- ZrMoS4 [P-6m2, #187], Nb_Mo defect, 11.1% Nb-doped: optB86b-vdW N(E) within ~0.4 eV of E_F 0.247 states/eV per atom
- NaAu [Pm-3m, #221]: SCAN N(E) within ~0.4 eV of E_F 0.154 states/eV per atom, enthalpy of mixing ΔH_mix with respect to pure Im-3m gold and Im-3m sodium -344.8 meV atom⁻¹
- Li2PtSb [F-43m, #216]: RPBE N(E) within ~0.4 eV of E_F 0.299 states/eV per atom
- NiCu2Al3 [P2/m], Li substituting for Ni, 1 in 4: DFT-PBE N(E) within ~0.4 eV of E_F 0.225 states/eV per atom
- YAuPb [F-43m]: DFT-PBE N(E) within ~0.4 eV of E_F 0.130 states/eV per atom
- orthorhombic TiNiSi [Pnma], Ga substituting for Si, 25% Ga: DFT-r2SCAN N(E) within ~0.4 eV of E_F 0.588 states/eV per atom
- ZrTiC2 [R-3m, #166]: DFT-PBE N(E) within ~0.4 eV of E_F 0.170 states/eV per atom
- Si3C [P3m1, #156]: DFT-r2SCAN N(E) within ~0.4 eV of E_F 0.168 states/eV per atom
- Cd2P3 [C2/m, #12]: DFT-PBEsol N(E) within ~0.4 eV of E_F 0.300 states/eV per atom
- AuBe5-type LuCu5, Pd_Cu defect (16-fold site), 1 out of 20: DFT-PBE N(E) within ~0.4 eV of E_F 0.494 states/eV per atom
- Si5C [I-4m2, #119], As_C defect, 1 out of 5: GFN1-xTB (tight binding) N(E) within ~0.4 eV of E_F 0.132 states/eV per atom
- SiC [C2, #5]: PBE+D3 N(E) within ~0.4 eV of E_F 0.188 states/eV per atom
- LaIrSi3 [I4mm, #107], Al_Si defect (5-fold site), 1 out of 15: DFT-PBEsol N(E) within ~0.4 eV of E_F 0.314 states/eV per atom
- Ir2Co3 [C2/m, #12]: DFT-PBEsol N(E) within ~0.4 eV of E_F 1.347 states/eV per atom, spin polarization P close to the Fermi level -18.36 %, largest single-site spin moment (m_max) 1.626 μ_B
- MnFePtNi5 [Immm, #71], Au_Pt defect, 1 out of 4: DFT-r2SCAN N(E) within ~0.4 eV of E_F 0.536 states/eV per atom, spin polarization P close to the Fermi level -42.34 %, net spin magnetisation per cell 42.32 μ_B, largest single-site spin moment (m_max) 3.599 μ_B
- SrCu2Sb2 [P4/nmm, #129], Cd_Sb defect (5-fold site), 25% Cd-doped: DFT-PBEsol N(E) within ~0.4 eV of E_F 0.410 states/eV per atom